Calculated properties

r2SCAN gives the Siᵢ defect in La1 Si2 (space group I4₁/amd, tetragonal) (remark: this method missed its lab check on diffusion in compounds; a lower path may exist) a migration barrier counted from the lowest metastable state on its path (in the basal plane) of 0.16 eV and a migration barrier counted from the lowest metastable state on its path (along c) of 0.13 eV.